Sc3Zr2N4 (R-3m), (10-11) facet, 5.5 Å film
functional: HISS
remark: doubtful: it includes the strain energy of another functional's geometry
surface energy γ: 2.5 J/m²

Pt6Cu5Al (Cmmm), (010) facet, 5.9 Å film
functional: r²SCAN
surface energy γ: 2.0 J/m²

CdAs2 (P41212), (001) surface, 5.1 Å film
functional: r²SCAN+D3(BJ)
surface energy γ: 0.5 J/m²

LiLaAg2P2 (P-3m1), (10-10) facet, 11.1 Å film
functional: r²SCAN
remark: doubtful: it includes the strain energy of another functional's geometry
surface energy γ: 1.2 J/m²

K2CuCoH6 (P-3m1), (11-20) surface, 11.1 Å film
functional: r²SCAN
surface energy γ: 0.4 J/m²

dinickel silicide (Fm-3m), (111) facet, 6.1 Å film
functional: GGA-PBEsol
surface energy γ: 1.6 J/m²

Ag4SiSe4 (Cm), (010) surface, 13.2 Å film
functional: vdW-DF-cx
remark: doubtful: it includes the strain energy of another functional's geometry
surface energy γ: 0.4 J/m²

MgSc3Fe2 (P4/mmm), (101) facet, 11.9 Å film
functional: SevenNet-0 (machine-learned potential)
surface energy γ: 1.4 J/m²

BaMg5Pt2 (Immm), (100) surface, 10.8 Å film
functional: HISS
remark: doubtful: it includes the strain energy of another functional's geometry
surface energy γ: 0.8 J/m²

indium arsenide (P42/mnm), (001) facet, 10.8 Å film
functional: MACE-MPA-0 (machine-learned potential)
surface energy γ: 0.5 J/m²
expt.: InAs (F-43m): surface energy = 0.43 J/m² (single crystal, (110) face, indentation)

silver astatide (F-43m), (110) facet, 7.0 Å film
functional: WC
remark: doubtful: it includes the strain energy of another functional's geometry
surface energy γ: 0.1 J/m²

Ga6P2As3Sb (Cm), (010) facet, 17.9 Å film
functional: LDA
remark: doubtful: it includes the strain energy of another functional's geometry
surface energy γ: 0.8 J/m²